Calculated properties

Compound & Symmetry & Case & Theory & Result \\
\hline
YZr5N6 & C2/m & neutral Zr vacancy (site 3 of 3), 36-atom cell & PBEsol & density of states within about 0.4 eV of the Fermi level 0.248 states/eV per atom \\
PdPt$_{2}$Te$_{4}$Se$_{2}$ & No. 8 & - & r2SCAN+D3(BJ) & density of states within about 0.4 eV of the Fermi level 0.338 states/eV per atom; energy of mixing from Pt2PdTe6 and Pt2PdSe6 in the P-31m structure 12.07 meV/atom \\
In3SbTe2 & P-3m1 & P substituting for Te, 1 in 8 & r2SCAN+D4+SOC & density of states within about 0.4 eV of the Fermi level 0.297 states/eV per atom \\
Bi$_{4}$SnLa$_{8}$Te$_{3}$ & No. 166 & In atom occupying a Bi lattice site (In$_{\mathrm{Bi}}$) (site 1 of 2), 1 in every 8 substituted & LDA & density of states within about 0.4 eV of the Fermi level 0.356 states/eV per atom \\
TaReSi & P31m & neutral Si vacancy (9-fold site), 27-atom cell & rev-vdW-DF2 & density of states within about 0.4 eV of the Fermi level 0.435 states/eV per atom \\
V3WMn4 & Pmmm & - & WC & density of states within about 0.4 eV of the Fermi level 0.798 states/eV per atom \\
La3CuAl3Si2 & P31m & In substituting for Si, 1 in 6 & HSE06 & density of states within about 0.4 eV of the Fermi level 0.347 states/eV per atom \\
BiInNi$_{2}$ & No. 187 & neutral Bi vacancy (V$_{\mathrm{Bi}}$) (site 1 of 2), cell size N$_{atoms}$ = 36 & r2SCAN & density of states within about 0.4 eV of the Fermi level 0.654 states/eV per atom \\